α-cristobalite SiO2(101) with 4.9 single silanols per nm², band of the N-Si stretch of SiH bonded to two N and O (mixed with the symmetric N-C stretch of CH3 bonded to N; one mode per cell) at the reacting site after the step Hf-O-H* + SiH(NMe2)3 → Hf-O-SiH(NMe2)2* + HNMe2 (earlier: HfCl4 binds at O-H and loses Cl as HCl, then H2O replaces the grafted group's Cl with OH, releasing HCl (three times)), 1.6 nm² cell / r²SCAN+rVV10 (remark: the product may have lower forms) / avg. bond length (stretching bonds) 1.804 angstrom / bond-projected interatomic force constant in Cartesian coordinates 12.5 eV/Å² / contribution of the assigned motion to the band 36 %
the reaction Rh(CH2CHCHCH2)Cp(g) + 47/6 O3(g) → Rh(s) + 9 CO2(g) + 11/2 H2O(g) / rev-vdW-DF2 (remark: this method missed its lab check, putting depositions too far uphill) / ΔE<sub>el</sub> for the reaction -60.32 eV / thermodynamic driving force as ΔG of reaction at 200 °C, each gas at 1 bar -63.64 eV / thermodynamic driving force as ΔG of reaction at 300 °C, each gas at 1 bar -64.41 eV / thermodynamic driving force as ΔG of reaction at 400 °C, each gas at 1 bar -65.17 eV
bare Ni(111), ordered monolayer of the amine C8H19N (R-NH2 → RNH2*, R = octyl), 5.5 molecules per nm², 2 per cell / rev-vdW-DF2 (remark: not checked against measurements; not every molecule is bonded to the surface) / average reaction energy per adsorbate (uncoated surface and gas as reference, negative = favourable) -1.37 eV / energy change per unit area on reaction of the gas with the uncoated surface (negative if energy is released) -7.5 eV/nm²
clean RuAl(110), ordered monolayer of the carboxylic acid C12H25NO2 (R-COOH → RCOO* + ½ H2, R = 11-aminoundecyl), 3.19 molecules/nm², 2 per cell / BEEF-vdW on rev-vdW-DF2 geometries (remark: not checked against measurements; r2SCAN+rVV10's magnetism here may be an artefact) / average reaction energy per adsorbate (uncoated surface and gas as reference, negative = favourable) -1.74 eV / work function of the unfunctionalized surface 4.91 eV
wurtzite AlN co-doped with 25% Mg and 25% Hf on the cation sublattice, with the dopants forming complete columns along the c axis, Al<sub>24</sub>Mg<sub>12</sub>Hf<sub>12</sub>N<sub>48</sub> supercell, cell shape and volume relaxed to zero stress / HSE06 (remark: this method missed its lab check) / calculated electronic band gap (counting any defect levels) 3.92 eV
gas-phase dissociative electron attachment e⁻ + SbH(iPr)2 → Sb(iPr)2 + H⁻ / B2GP-PLYP-D3(BJ)//ωB97X-D3(BJ) (remark: not checked against measurements) / 0 K thermochemical limit for the reaction 2.24 eV
Pt-Al compound PtAl<sub>2</sub> in Fm-3m, magnesium diffusion by exchange with a vacancy, substitutional on the Al site, paired with V_Al / r²SCAN (remark: not checked against measurements; activation energies built on it missed their lab check) / migration energy for three-dimensional diffusion 0.99 eV / highest saddle-point energy for solute jumps, relative to the most stable solute–vacancy pair 0.46 eV
hydroxylated monoclinic HfO<sub>2</sub> (-111) with terminal and bridging OH densities of 2.3 and 2.3 nm⁻² respectively, reaction O-TiCl3* + H2O → O-TiCl2(OH)* + HCl (co-reactant's ligand exchange; following O-H* + TiCl4 → O-TiCl3* + HCl; the grafted Ti is bonded to two O of the surface), cell area 1.31 nm² / r²SCAN+rVV10 / ZPE correction to E<sub>ads</sub> (before reaction) 0.11 eV / ZPE correction to the reaction energy from separated reactants to separated products -0.08 eV
bixbyite Sc<sub>2</sub>O<sub>3</sub>, nearest-neighbor F<sub>O</sub>–H<sub>i</sub> pair, charge 0, C1 symmetry, local vibrational mode: the 3rd highest of 3 / HSE06 at r²SCAN's lattice / ω<sub>harm</sub> (80-site cell, 1 k-point) 928 cm-1
V_O–2H complex near the a-HfO<sub>2</sub>/monolayer WS<sub>2</sub> interface, within non-crystalline HfO<sub>2</sub>, 1.1 Å from interface no. 1 / HSE06+D3(BJ) (remark: one site in one model) / integrated spin density in charge state +2 0.00 μB
w-AlN, Au<sub>Al</sub>, charge state -2 / r²SCAN (remark: such values missed their lab check) / initial-state N 1s core-level shift ΔE<sub>B</sub> with respect to the perfect crystal for the atom at 2.2 Å from the defect centre -1.22 eV / N 1s binding-energy shift from the defect-free crystal in the initial-state approximation (average of 3 atoms 2.3 Å from the defect center) -1.69 eV
wurtzite GaN in P63mc, B on Ga's site next to In on Ga's site, charge 0 / r²SCAN / Bader effective charge of an individual N atom at a distance of 3.5 Å from the defect center -1.60 e / N Bader charge averaged over 2 atoms located 3.6 Å from the center of the defect -1.62 e / Bader effective charge of an individual N atom at a distance of 4.0 Å from the defect center -1.61 e / Ga Bader charge averaged over 4 atoms located 4.1 Å from the center of the defect 1.60 e / Bader effective charge of an individual Ga atom at a distance of 4.7 Å from the defect center 1.60 e
wurtzite ZnO doped with Na on 8.33% of cation sites and charge-compensated by vacancies on 4.17% of the O sites, σ = 0, monodomain, single SQS configuration, Zn<sub>44</sub>Na<sub>4</sub>O<sub>46</sub> / r²SCAN+rVV10 / clamped-ion piezoelectric constant e33 -0.57 C/m2 / internal-strain part of the piezoelectric stress constant e33 1.77 C/m2 / clamped-ion C33 285 GPa
SiH3CH3 adsorbed on Si-terminated TaSi2(10-12) precovered with 7.9 Br per nm², 1.53 nm² cell / r²SCAN+rVV10//rev-vdW-DF2 (remark: the same calculation in rev-vdW-DF2 missed its lab check on clean surfaces; the surface itself rearranges; an adsorbed state may be short-lived; the layer has a lower arrangement that the search missed; may include a further rebuilding of the surface) / surface binding energy of the adsorbate, E<sub>b</sub> (negative if bound) -0.27 eV
(V_As + O) near the interface of cation-terminated In<sub>0.5</sub>Ga<sub>0.5</sub>As(001) with overlying Al<sub>2</sub>O<sub>3</sub>, distance into In<sub>0.5</sub>Ga<sub>0.5</sub>As from interface 1: 2.0 Å (upper cation-terminated (001) face of In<sub>0.5</sub>Ga<sub>0.5</sub>As, Al<sub>2</sub>O<sub>3</sub> overlayer) / TASK (remark: one site in one model; one charge is only metastable; includes a wider rearrangement of the stack; the same calculation in HSE06 missed its lab check) / thermodynamic charge transition level ε(+1/0) referenced to the In<sub>0.5</sub>Ga<sub>0.5</sub>As valence band maximum 0.99 eV
H-precovered InN(0001), reaction site excepted, reaction H2O(g) + CH3* → OH* + CH4(g) (exchange with a surface group; the molecule's H atom bonds to the surface group's C atom, and the rest of the molecule stays on the surface) at a surface In atom, H-covered to 0.75 monolayer, next to an H-covered In, 1.30 nm² periodic surface cell / transition-state theory on rev-vdW-DF2//r²SCAN+rVV10 (remark: not checked against measurements) / log10(rate/s⁻¹) per free site from the gas at 1 Torr, 400 °C 3.6 / log10(rate/s⁻¹) per free site from the gas at 1 Torr, 550 °C 3.3 / log10(rate/s⁻¹) per free site from the gas at 1 Torr, 700 °C 3.2 / base-10 logarithm of the rate constant (s⁻¹) at 400 °C, with the adsorbed state as the initial state 8.0 / base-10 logarithm of the rate constant (s⁻¹) at 550 °C, with the adsorbed state as the initial state 8.8 / base-10 logarithm of the rate constant (s⁻¹) at 700 °C, with the adsorbed state as the initial state 9.3
gallium and yttrium co-doped AlN, rocksalt phase, at 16.7% and 16.7% of the cation sites, respectively, σ = 0, single SQS configuration, Al<sub>32</sub>Ga<sub>8</sub>Y<sub>8</sub>N<sub>48</sub> / PBEsol (remark: not checked against measurements) / lattice parameter a 4.254 angstrom
Sb on Pd's site in amorphous Pd80Si20, mean over sites / r²SCAN (remark: not checked against measurements; a learned potential made the glass) / substitution energy relative to bulk Sb and bulk Pd 0.45 eV
pristine C54 TiSi<sub>2</sub>(001), surface Ti atom (bonded to 8 Si, and to Cl and W of the adsorbate; level with the adsorbate-free surface's top heavy atom; one of 2 alike) beside reacted WCl5 (split into Cl4W (on Si and Ti) and Cl (on Ti)), adsorbate coverage of 0.64 per nm² / r²SCAN ΔSCF on r²SCAN+rVV10 geometries (remark: its lab check passed, but had no case like this; the thin slab distorts; the surface is metastable, as it has a lower form; other products may be lower) / Ti 2p3/2 binding energy shift relative to the substrate peak 0.68 eV / initial-state term of ΔE<sub>B</sub>(Ti 2p3/2) relative to the substrate line 0.98 eV / final-state contribution to the Ti 2p3/2 core-level shift relative to the substrate peak -0.30 eV
polar orthorhombic Hf<sub>0.5</sub>Zr<sub>0.5</sub>O<sub>2</sub>(111) thin film (space group Pca2_1) with iridium (111) top and bottom electrodes shorted together, 6 cation planes thick, ordered alloy, fcc Ir strained to fit the film, abrupt single-domain model, polarization counted from cubic fluorite, with 1/2 N added for each outermost cation at its top interface, polarized away from the top interface / PBEsol with a finer k-mesh on r²SCAN+rVV10 geometries (remark: not checked against measurements; includes any change in the interface's reconstruction) / uncorrected reaction energy for N uptake by the stoichiometric interface from N<sub>2</sub> at 0 K 0.28 eV per N added
aqueous conversion of [La(HSO4)(H2O)7]²⁺ (square antiprismatic, singlet, ligand bound by 1 sulfuryl O, protonated at sulfuryl O) to [La(HSO4)(H2O)8]²⁺ (capped square antiprismatic, singlet, ligand bound by 1 sulfuryl OH, protonated at coordinated sulfuryl O), balanced by liquid water; ligand, in any protonation state: sulfate / PBE0-D3(BJ)/SMD//B3LYP-D4 with no outer waters (remark: not checked against measurements) / standard Gibbs free energy change at 25 °C 22.1 kJ/mol
Si(100)-(2×1), with one H on each dimer atom, band of the twist of CH2 bonded to C and N (3 modes per cell) at the reacting site after the step Si-H* + Hf(NEtMe)4 → Si-Hf(NEtMe)3* + HNEtMe, 1.2 nm² cell / rev-vdW-DF2 (remark: not checked against measurements; the product may have lower forms) / IR intensity per cell from the dynamic dipole normal to the surface 2.5 km/mol
cubic Y2O3 in Ia-3, N on O's site next to a vacancy of Y, charge -1, spin 1/2, on the Y site with 6 O at a mean 2.28 Å, about C1 symmetry, nucleus: N with 1 O at 1.38 Å and 2 Y at 2.41 to 2.55 Å, part of the defect and with the most spin / HSE06 (remark: this charge is never the stable one) / ¹⁴N isotropic hyperfine coupling constant 29.7 MHz / ¹⁴N anisotropic hyperfine constant b (A∥ = a + 2b) 35.4 MHz / e²Qq/h (¹⁴N) -7.00 MHz / EFG asymmetry (V<sub>xx</sub> − V<sub>yy</sub>)/V<sub>zz</sub> 0.47 / ∫(ρ↑ − ρ↓) dV over the atom's Voronoi cell 0.730 electrons / PAW-sphere s spin population of the atom 0.019 electrons
gaseous YH(OiPr)2, name: hydridodiisopropoxoyttrium / binary-encounter-Bethe (BEB) theory on G0W0 levels//ωB97X-D3(BJ) (remark: not checked against measurements) / electron-impact ionisation rate coefficient for Maxwellian electrons at kT = 2 eV 7.9e-16 m³/s / electron-impact ionisation rate coefficient for Maxwellian electrons at kT = 3 eV 6e-15 m³/s / electron-impact ionisation rate coefficient for Maxwellian electrons at kT = 5 eV 3.7e-14 m³/s / electron-impact ionisation rate coefficient for Maxwellian electrons at kT = 10 eV 1.9e-13 m³/s
reaction Al(C2H5)(acac)* → Al(acac)* + C2H5* on Al/Cu-terminated θ-CuAl2(101), acac: acetylacetonate / RPBE//rev-vdW-DF2 (remark: this method puts whole depositions too far uphill) / ΔE<sub>rxn</sub> (species adsorbed separately) 0.56 eV
Al(CH<sub>3</sub>)F–F bond-breaking step Al(CH<sub>3</sub>)F<sub>2</sub>* → Al(CH<sub>3</sub>)F* + F* on Al-terminated D023-ZrAl<sub>3</sub>(110) / harmonic transition-state theory on rev-vdW-DF2 (remark: this method missed its lab check on barriers) / 200 °C forward rate constant, log10(k/s⁻¹) 8.7 / 300 °C forward rate constant, log10(k/s⁻¹) 9.5 / 400 °C forward rate constant, log10(k/s⁻¹) 10.1 / log10 of the site-normalized backward rate constant in s⁻¹ at unit coverages, 300 °C 10.9 / log₁₀ of the surface reaction probability per collision from the gas phase at 300 °C 0.0
thermal ALD of Cu on Cu(111) from Cu(P(CH3)3)Cp, then HCHO, doses: 10 Pa for 2 s then 100 Pa for 10 s, with 5 s purges / a mean-field microkinetic model on r²SCAN+rVV10//rev-vdW-DF2 (worse than guessing on published processes) (remark: this model missed its lab check; the precursor already loosens a ligand as it lands; the model has no sink for the precursor's carbon, so any that stays limits growth; no growth of Cu; that may be false, as this functional puts deposition too far uphill) / net Cu growth per cycle at 100 °C 0.00 atoms/nm²
Al<sub>4</sub>Sb<sub>3</sub>As in P-43m, Zr<sub>Al</sub>, chemically ordered alloy / r²SCAN+rVV10 with HSE06 band edges + a polaron self-interaction correction (remark: spin-orbit coupling matters here, and is left out; less sure for a partly filled d or f shell; this method missed its lab check) / (+1/0) CTL above the VBM 0.97 eV / (+1/0) CTL below the CBM 0.45 eV
a-InGaZnO (In:Ga:Zn = 1:2:1), O atom (bonded to 1 In, 1 Ga and 1 Zn; 3.33 Å from the defect) at an O vacancy (charge 0; the missing O was bonded to 1 In and 2 Ga; nearest metals Ga at 1.5 Å, Ga at 1.8 Å, In at 2.9 Å, In at 2.9 Å and Zn at 3.2 Å) / LAK on r²SCAN geometries (remark: such values missed their lab check; a learned potential made the glass) / ¹⁷O C_Q 4.73 MHz
amorphous In-Ga mixed oxide with a molar In-to-Ga ratio of 2:1, O atom (bonded to 2 In and 1 Ga; 3.44 Å from the defect) at interstitial H (charge -1; as H on metal; nearest metals In at 1.9 Å, In at 1.9 Å, Ga at 2.3 Å, In at 3.2 Å and Ga at 3.3 Å) / LAK on r²SCAN geometries (remark: such values missed their lab check; a learned potential made the glass; usually not the lowest form at this charge) / ¹⁷O C_Q 4.40 MHz
amorphous Ga-Zn oxide (Ga:Zn = 5:1), O atom (neighbours Ga at 1.85 Å (which has 5 O), Ga at 1.90 Å (3 O), Zn at 1.97 Å (5 O); 3.24 Å from the defect) at an O vacancy (charge 0; the missing O was bonded to 3 Ga; nearest metals Ga at 1.5 Å, Ga at 1.7 Å, Ga at 2.9 Å, Ga at 3.0 Å and Zn at 3.5 Å), 1 eV broadening, energy scale calibrated to ZnO's measured peak / r²SCAN with half a core hole (remark: not checked against measurements; a learned potential made the glass) / oxygen K-edge photoabsorption cross section at peak 1 of 3 0.85 Mb / absolute height of the 2nd of 3 peaks in the oxygen K-edge absorption spectrum 1.38 Mb / O K-edge NEXAFS cross section at the 3rd of 3 maxima 0.47 Mb
polar orthorhombic (Pca21) Hf0.5Zr0.5O2 with Ca on 3.12% of the cation sites and Ta on 6.25% of the cation sites, stress-free, one quasi-random Zr15Hf14Ta2CaO64 cell / LDA (remark: not checked against measurements) / ⟨ε<sub>∞</sub>⟩ 5.36